amorphous In-Ga-Zn oxide (In:Ga:Zn = 3:1:2), O atom (bonded to 2 In and 2 Zn; 3.64 Å from the defect) at an O vacancy holding one H (charge +1; as H on metal; the missing O was bonded to 2 In, 1 Ga and 1 Zn; nearest metals Zn at 1.8 Å, In at 2.0 Å, In at 2.1 Å, Ga at 2.8 Å and Ga at 3.5 Å)
functional: r²SCAN
remark: not checked against measurements; a learned potential made the glass; without the cell's charged background, about 0.2 eV higher per unit of positive charge; with the core hole its sign may differ
initial-state chemical shift of the O 1s binding energy from its mean in the defect-free film: -0.16 eV
ΔEB(O 1s, initial state) with respect to the same site in the defect-free cell: -0.11 eV

amorphous mixed oxide of indium, gallium and zinc in the atomic proportions 3:1:1, O atom (bonded to 2 In, 1 Ga and 1 Zn; 2.79 Å from the defect) at an O vacancy holding one H (charge -1; as H on metal; the missing O was bonded to 2 In and 1 Zn; nearest metals In at 1.6 Å, In at 2.1 Å, In at 2.2 Å, Zn at 2.6 Å and Zn at 3.1 Å)
functional: r²SCAN
remark: not checked against measurements; a learned potential made the glass; it may ionize in a larger cell; metals trap two of the electrons, and in HSE06 such forms are almost never as stable as charge +1; without the cell's charged background, about 0.2 eV higher per unit of positive charge; with the core hole its sign may differ
initial-state chemical shift of the O 1s binding energy from its mean in the defect-free film: -0.07 eV
ΔEB(O 1s, initial state) with respect to the same site in the defect-free cell: 0.05 eV

amorphous In-Ga-Zn oxide (In:Ga:Zn = 1:3:2), O atom (bonded to 1 In and 2 Ga; 2.65 Å from the defect) at an O vacancy holding two H (charge 0; as two H on metals; the missing O was bonded to 1 In, 1 Ga and 2 Zn; nearest metals Zn at 1.7 Å, Ga at 1.9 Å, Zn at 2.3 Å, In at 2.4 Å and Zn at 3.5 Å)
functional: r²SCAN
remark: not checked against measurements; a learned potential made the glass; with the core hole its sign may differ
initial-state chemical shift of the O 1s binding energy from its mean in the defect-free film: -0.02 eV
ΔEB(O 1s, initial state) with respect to the same site in the defect-free cell: -0.09 eV

amorphous InGaZnO4, O atom (bonded to 2 In and 2 Ga; 2.54 Å from the defect) at an O vacancy (charge +2; the missing O was bonded to 1 In, 1 Ga and 1 Zn; nearest metals Ga at 2.3 Å, In at 2.5 Å, Zn at 2.7 Å, Ga at 2.7 Å and Ga at 3.2 Å)
functional: r²SCAN
remark: not checked against measurements; a learned potential made the glass; without the cell's charged background, about 0.2 eV higher per unit of positive charge; with the core hole its sign may differ
initial-state chemical shift of the O 1s binding energy from its mean in the defect-free film: 0.89 eV
ΔEB(O 1s, initial state) with respect to the same site in the defect-free cell: 0.39 eV

amorphous In-Zn mixed oxide with a molar In-to-Zn ratio of 2:1, O atom (bonded to 2 In and 1 Zn; 2.68 Å from the defect) at an O vacancy holding one H (charge +1; as H on metal; the missing O was bonded to 3 In and 1 Zn; nearest metals Zn at 2.2 Å, In at 2.2 Å, In at 2.3 Å, In at 2.3 Å and Zn at 3.4 Å)
functional: r²SCAN
remark: not checked against measurements; a learned potential made the glass; without the cell's charged background, about 0.2 eV higher per unit of positive charge; with the core hole its sign may differ
initial-state chemical shift of the O 1s binding energy from its mean in the defect-free film: -0.40 eV
ΔEB(O 1s, initial state) with respect to the same site in the defect-free cell: -0.05 eV

amorphous In-Zn mixed oxide with a molar In-to-Zn ratio of 1:1, O atom (bonded to 2 In and 2 Zn; 3.28 Å from the defect) at an O vacancy (charge +2; the missing O was bonded to 2 In and 2 Zn; nearest metals Zn at 2.3 Å, In at 2.5 Å, In at 2.7 Å, Zn at 3.1 Å and Zn at 3.2 Å)
functional: r²SCAN
remark: not checked against measurements; a learned potential made the glass; without the cell's charged background, about 0.2 eV higher per unit of positive charge; with the core hole its sign may differ
initial-state chemical shift of the O 1s binding energy from its mean in the defect-free film: 0.43 eV
ΔEB(O 1s, initial state) with respect to the same site in the defect-free cell: 0.04 eV

amorphous mixed oxide of indium, gallium and zinc in the atomic proportions 2:1:1, O atom (bonded to 1 In, 1 Ga and 2 Zn; 3.26 Å from the defect) at an O vacancy (charge 0; the missing O was bonded to 2 In and 2 Zn; nearest metals Zn at 1.6 Å, In at 1.9 Å, In at 2.2 Å, Zn at 2.4 Å and In at 3.5 Å)
functional: r²SCAN
remark: not checked against measurements; a learned potential made the glass; with the core hole its sign may differ
initial-state chemical shift of the O 1s binding energy from its mean in the defect-free film: 0.10 eV
ΔEB(O 1s, initial state) with respect to the same site in the defect-free cell: 0.28 eV

amorphous In-Ga-Zn oxide (In:Ga:Zn = 1:2:1), O atom (bonded to 1 In, 1 Ga and 1 Zn; 2.58 Å from the defect) at interstitial H (charge -1; as H on metal; nearest metals Ga at 1.5 Å, Ga at 2.7 Å, In at 2.8 Å, Ga at 3.0 Å and Ga at 3.0 Å)
functional: r²SCAN
remark: not checked against measurements; a learned potential made the glass; usually not the lowest form at this charge; includes a lasting rearrangement of the glass; without the cell's charged background, about 0.2 eV higher per unit of positive charge; with the core hole its sign may differ
initial-state chemical shift of the O 1s binding energy from its mean in the defect-free film: -0.07 eV
ΔEB(O 1s, initial state) with respect to the same site in the defect-free cell: 0.05 eV

amorphous In-Ga-Zn oxide (In:Ga:Zn = 1:1:2), O atom (bonded to 1 Ga and 2 Zn; 2.68 Å from the defect) at an O vacancy holding one H (charge -1; as H on metal; the missing O was bonded to 1 In, 1 Ga and 2 Zn; nearest metals Zn at 2.0 Å, Ga at 2.0 Å, In at 2.1 Å, Zn at 2.3 Å and Zn at 3.4 Å)
functional: r²SCAN
remark: not checked against measurements; a learned potential made the glass; it may ionize in a larger cell; metals trap two of the electrons, and in HSE06 such forms are almost never as stable as charge +1; without the cell's charged background, about 0.2 eV higher per unit of positive charge; with the core hole its sign may differ
initial-state chemical shift of the O 1s binding energy from its mean in the defect-free film: -0.17 eV
ΔEB(O 1s, initial state) with respect to the same site in the defect-free cell: 0.06 eV

amorphous In-Zn mixed oxide with a molar In-to-Zn ratio of 1:5, O atom (bonded to 1 In and 3 Zn; 3.35 Å from the defect) at interstitial H (charge -1; as a hydroxyl; nearest metals Zn at 2.4 Å, Zn at 2.5 Å, In at 2.6 Å, Zn at 2.7 Å and In at 2.9 Å)
functional: r²SCAN
remark: not checked against measurements; a learned potential made the glass; it may ionize in a larger cell; metals trap two of the electrons, and in HSE06 such forms are almost never as stable as charge +1; without the cell's charged background, about 0.2 eV higher per unit of positive charge; with the core hole its sign may differ
initial-state chemical shift of the O 1s binding energy from its mean in the defect-free film: 0.22 eV
ΔEB(O 1s, initial state) with respect to the same site in the defect-free cell: -0.03 eV

amorphous In-Ga mixed oxide with a molar In-to-Ga ratio of 3:1, O atom (bonded to 2 In and 1 Ga; to 3 In and 1 Ga without the defect; 1.93 Å from the defect) at an O vacancy (charge +2; the missing O was bonded to 3 In and 1 Ga; nearest metals Ga at 1.9 Å, In at 2.3 Å, In at 2.5 Å, In at 2.5 Å and In at 3.4 Å)
functional: r²SCAN
remark: not checked against measurements; a learned potential made the glass; includes a lasting rearrangement of the glass; without the cell's charged background, about 0.2 eV higher per unit of positive charge; with the core hole its sign may differ
initial-state chemical shift of the O 1s binding energy from its mean in the defect-free film: -0.01 eV
ΔEB(O 1s, initial state) with respect to the same site in the defect-free cell: -0.21 eV